Simulation summary

Compound  Symmetry  System  Theory  Remark  Result  experiment
4H-SiC  P6$_3$mc  B replacing C, C(k) site, total magnetization 1 μ_B (q = 0) and 0 μ_B (q = -1)  HISS  this method missed its lab check  transition level above valence band (0/-1) 0.82 eV; transition level below conduction band (0/-1) 2.86 eV  SiC (4H, P63mc): defect level above the valence band = 285 meV (for B, 300 K, acceptor), defect level above the valence band = 647 meV (for B, acceptor, hexagonal site, photoluminescence)
zinc-blende GeSi  F$\bar{4}$3m  H at an interstitial site, ordered approximant, net defect charge +1 e  HSE06 (partly with r²SCAN force constants) + T-matrix  not checked against measurements; the real, disordered material conducts heat much less well; rough, as an atom is too loosely held to be harmonic  resonant phonon-scattering frequency 2.3 THz  -
amorphous Al2O3 with 7.2 F per nm²  -  reaction F* + aniline → NHPh* + HF, 1.11 nm² cell, gas at 10 Pa  transition-state theory on r²SCAN+rVV10  not checked against measurements; one patch of a glass that a learned potential made; the slab has a lower form  Arrhenius activation energy of desorption of the gaseous product (250 °C) 0.36 eV; log10 of the prefactor of desorption of the gaseous product in s⁻¹ (250 °C) 15.2; log10 of the rate constant of desorption of the gaseous product in s⁻¹ (250 °C) 11.7  -
mono-Cl-terminated Ge(100)-(2×1) (one Cl bonded to each dimer atom)  -  etch step (*Ge)2GeCl2 + Cl2(g) → (*Ge)GeCl3 + *GeCl (Cl2 breaking the Ge-Ge back bond; once the site has reacted with 1 Cl2), 1.28 nm² surface cell  transition-state theory on r²SCAN+rVV10  this method missed its lab check on barriers; a lower path may exist; includes the strain of a crowded layer  log10 of the rate of crossing the barrier in s⁻¹ (from the gas at 1 Torr, per free site, 25 °C) -1.7; log10 of the rate of crossing the barrier in s⁻¹ (from the gas at 1 Torr, per free site, 250 °C) 0.0; log10 of the rate of crossing the barrier in s⁻¹ (from the gas at 1 Torr, per free site, 600 °C) 1.0; log10 of the rate constant of crossing the barrier in s⁻¹ (from the adsorbed state, 25 °C) 4.6; log10 of the rate constant of crossing the barrier in s⁻¹ (from the adsorbed state, 250 °C) 7.6  -
loss of bromine from Al(N(CH$_3$)$_2$)3Br* to form Al(N(CH$_3$)$_2$)3* and Br* on aluminum-terminated Al$_3$Ta(110)  -  -  harmonic transition-state theory on r²SCAN+rVV10//rev-vdW-DF2  the same calculation in rev-vdW-DF2 missed its lab check on barriers  log10 of the forward rate constant in s⁻¹ (200 °C) 6.2; log10 of the forward rate constant in s⁻¹ (300 °C) 7.5; log10 of the forward rate constant in s⁻¹ (400 °C) 8.4; log10 of the backward rate constant in s⁻¹ (300 °C, per site at unit coverages) 2.2  -
thermal ALD of Ir on Ir(211) from Ir(CH2CHCH2)3, then O2  -  doses: 10 Pa for 2 s then 100 Pa for 10 s, with 5 s purges  a mean-field microkinetic model on r²SCAN+rVV10//rev-vdW-DF2 (worse than guessing on published processes)  this model missed its lab check; every site acts as a step edge in the model; the precursor already loosens a ligand as it lands; the model has no sink for the precursor's carbon, so any that stays limits growth; the window has gaps; near this end, may be a numerical spike; near this end, growth that counts as self-limited may still rise with the dose; near this end, a gap in growth may be false, as a full layer can jam in the model; near this end, the cycles swing, perhaps falsely, and their mean is taken  lowest temperature of the ALD window (scanned from 50 to 400 °C) 250 °C  -
interstitial O in amorphous In-Ga oxide (In:Ga = 2:1)  -  at a site where it rests at charge 0 as a peroxide ion, with O bonded to In at 2.15 Å, In at 2.15 Å, and O bonded to Ga at 1.93 Å, In at 2.30 Å  r2SCAN meta-GGA  a learned potential made the glass; not checked against measurements, and a related check on crystals missed; one site in one model  transition level above valence band (0/-2) 1.16 eV  -
gas-phase DEA reaction IrOCl + e⁻ → IrO + Cl⁻  -  -  B2GP-PLYP-D3(BJ)//ωB97X-D3(BJ)  not checked against measurements; a ground state's spin is unsure  thermochemical threshold energy at 0 K 0.75 eV  -
the gas-phase reaction WCl5(NiPr2) → WCl5 + NiPr2  -  -  r²SCAN-D4//PBE0-D3(BJ)  not checked against measurements; spin-orbit coupling is treated only roughly  bond dissociation enthalpy at 298 K 178.2 kJ/mol  -
amorphous SiO$_2$ with 4.1 OH per 100 Å² of surface  -  reaction O-H* + Mo(cht)(CO)3 → O-Mo(CO)3(cht·H)* (Mo(cht)(CO)3 = tricarbonyl(cycloheptatriene)molybdenum) at a full inhibitor layer of (dimethylamino)trimethylsilane (bound by SiMe3(NMe2) + H* → SiC3H9* + C2H7N; 2.8 per nm²), less one molecule per cell,, 1.45 nm² supercell  HSE06-D3(BJ)//r²SCAN+rVV10  not checked against measurements; one patch of a glass that a learned potential made; the slab has a lower form  reaction energy (from the separated reactants to the adsorbed products) -0.10 eV  -
C54 TiSi2  Fddd  Zn migration by the vacancy mechanism, path: the lowest for long-range travel along one line, on Ti's site, paired with a vacancy of Ti  GGA-PBEsol  not checked against measurements  lowest principal value of the saddle's elastic dipole less the ground state's orientation average (positive if it expands the crystal) 2.8 eV; middle principal value of the saddle's elastic dipole less the ground state's orientation average (positive if it expands the crystal) 9.6 eV; highest principal value of the saddle's elastic dipole less the ground state's orientation average (positive if it expands the crystal) 15.7 eV  -
Pca2₁ HfO$_2$ with 3.12% Pb on cation sites, compensated by vacancies on 1.56% of O sites  -  0 GPa, one Hf$_{31}$PbO$_{63}$ quasirandom supercell, lowest of the unconstrained ferroelectric switching paths found, 32 formula units  HSE06 on r²SCAN+rVV10 geometries  not checked against measurements  switching barrier 67.0 meV per formula unit  -